Calculations on Hf2CrCo3 (R-3m) with r2SCAN yield a crystal density of 11.4 g/cc.
With r²SCAN+rVV10, we obtain for Na2SnBr6 (P-31m) a Bader volume averaged over Na sites of 9.3 Å3, a Bader volume averaged over Sn sites of 14.7 Å3 and a Bader volume averaged over Br sites of 39.9 Å3.
Calculations on Zr2Pd4Zn3 (C2/m) with r2SCAN yield a CIELAB lightness L* of 77, an a* of 1, a yellowness (b*) of 3 and a C* (CIELAB color) of 3.
With r2SCAN, we obtain for Ba5PtAu2O (Cmc21) a shortest Ba–O bond length of 2.39 Å, a shortest Ba–Pt bond length of 3.05 Å and a shortest Ba–Au bond length of 3.38 Å.
Calculations on RhNb3S6 (P-1) with r2SCAN yield an average volume per atom of 18 Å³/atom.
With r²SCAN+rVV10, we obtain for CsGa2PaBr8 (P-1) a shortest Ga–Br bond length of 2.68 Å, a shortest Pa–Br bond length of 2.68 Å and a shortest Cs–Br bond length of 3.68 Å.
With r2SCAN, we obtain for Ta4MnSi (P4/mcc) a Ta 5d orbital occupancy per atom of 4.0, a band center ε_5d − EF of occupied Ta states of -2.17 eV, a Mn 3d orbital occupancy per atom of 5.7, a band center ε_3d − EF of occupied Mn states of -2.25 eV, a Si 3p orbital occupancy per atom of 3.0 and a band center ε_3p − EF of occupied Si states of -4.17 eV.
With HSE06, we obtain for TlCuUS4 (P21/m) a calculated band gap of 0.0 eV.
With r²SCAN+rVV10, we obtain for C8H12I2 (C2/c) a single-crystal elastic constant C44 of 6.3 GPa, a single-crystal elastic constant C55 of 4.2 GPa, a single-crystal elastic constant C66 of 4.9 GPa, a single-crystal elastic constant C15 of -2.4 GPa, a single-crystal elastic constant C25 of 2.7 GPa and a single-crystal elastic constant C35 of 0.0 GPa.
With r2SCAN, we obtain for RhPd2Zn5 (I4/mmm) a CIELAB lightness L* of 80, an a* of 0.00, a yellowness (b*) of 16 and a C* (CIELAB color) of 16.
Calculations on LaMgPd4Sn2 (R-3m) with r2SCAN yield a D(EF) of 0.50 per eV per atom.
With r²SCAN+rVV10, we obtain for Ba2IrGa2 (R-3m) a Drude plasma energy ħΩ_p of 3.00 eV, a root-mean-square Fermi velocity of 3.88 ×10⁵ m/s, a resistivity–mean free path product (ρλ) of 24.2 ×10⁻¹⁶ Ω m², a minimum unscreened plasma frequency of 1.02 eV, a maximum plasma frequency of 3.61 eV and a resistivity–mean free path product along the best axis of 17.3 ×10⁻¹⁶ Ω m².
With r2SCAN, we obtain for Sc2RhCu (Pmma) an interband ε2 at 3 eV of 6.7 and an interband ε2 at 5 eV of 10.
Calculations on the 193Ir Mössbauer spectrum of Ir2MoSi (P4/mmm) with r2SCAN yield a chemical isomer shift of Ir relative to iridium metal of 0.13 mm/s.
With r2SCAN, we obtain for BaSrAg (C2/m) an electric field gradient (EFG) Vzz at barium nuclei of -1.78 ×10²¹ V/m², an EFG asymmetry (Ba) of 0.43, a magnitude of the Ba quadrupole coupling constant of 10.1 MHz, a Ba NQR frequency ν_NQR (highest line) of 5.22 MHz, an electric field gradient (EFG) Vzz at strontium nuclei of 1.61 ×10²¹ V/m² and an EFG asymmetry (Sr) of 0.73.
With r2SCAN, we obtain for Mn2Pd4SnSb (R-3m) a modulus of the Mn atomic spin moment with SO coupling of 4.23 μ_B and a spin contribution to the total magnetic moment with SOC of 8.94 μB per formula unit.